DFT results

| compound | system | theory | remark | stable charge state across the a-InGaZnO4 band gap [e] |
|---|---|---|---|---|
| Hf_Ga defect near the interface between amorphous HfO2 and the amorphous InGaZnO4 beneath it | 3.3 Å into the amorphous InGaZnO4 from interface 1, at a site bonded to 4 O | TASK | one site in one model; shallow levels aren't counted | 1 |
| Ga_Al defect near the interface between amorphous Al2O3 and the amorphous InGaZnO4 beneath it | 2.0 Å into the amorphous Al2O3 from interface 2, at a site bonded to 4 O | TASK | one site in one model; shallow levels aren't counted | 0.00 |
| substitutional Ga on the Si site near the a-SiO2/a-InGaZnO4 interface, model 2 | 1.6 Å into the amorphous SiO2 from interface 1, at a site bonded to 4 O | HISS | one site in one model; shallow levels aren't counted | -1 |